* Nb4SbSe8 (F-43m): DFT-PBEsol density of states within about 0.4 eV of the Fermi energy 0.637 states/eV per atom
* BaHfN₂ (P4/nmm), Si substitutional on N (SiN) (6-fold site), 1 in 16: DFT (LDA) (remark: doubtful: the moment doesn't fit the electron count, so bands are partly filled on this k-mesh) net spin magnetisation per cell 0.556 μB, largest local spin magnetic moment μ_spin 0.103 μB
* Pt3CuAl2 (P4/mmm), Ag substituting for Cu, 1 in 4: BEEF-vdW density of states within about 0.4 eV of the Fermi energy 0.313 states/eV per atom
* Pt8Al21 (I41/a): DFT (r2SCAN) density of states within about 0.4 eV of the Fermi energy 0.191 states/eV per atom
* Sn₃Ge₂S₂Se₈ (P-3m1): vdW-DF-cx density of states within about 0.4 eV of the Fermi energy 0.261 states/eV per atom
* RuIr (P-6m2), (11-20) surface, 5.4 Å film: DFT (r2SCAN) surface formation energy 3.45 J/m^2
* InAlCl6, sheet: BLYP CBM depth below vacuum 3.78 eV
* Ti₄Nb₄Mo₄Co₃Cu (P-43m): MACE-MPA-0 (machine-learned potential) isotropic shear modulus μ (Hill approximation) 66.82 GPa, VRH Young's modulus 179.3 GPa, highest phonon frequency at q = 0 for the cell used in the calculation 268.6 cm⁻¹, mixing energy relative to TiNbMoCo and TiNbMoCu in the F-43m structure 5.888 meV/atom, VRH Poisson's ratio 0.342, longitudinal wave velocity of the polycrystalline aggregate 5.856 km/s
* Ag₃Pd₃Sn₂ (Pmm2): GAM density of states within about 0.4 eV of the Fermi energy 0.383 states/eV per atom
* Ti2Ni2Sn (P42/mnm), (100) surface, 13.5 Å film: HISS (remark: doubtful: it includes the strain energy of another functional's geometry) surface formation energy 2.17 J/m^2
* CoIn2O4 (Fd-3m), neutral Co vacancy, 28-atom cell, from the pure elements: DFT (r2SCAN) energy of formation 3.78 eV
* Sc₄Rh₂CoNi (C2/m): DFT-PBEsol V/N 15.6 Å^3/atom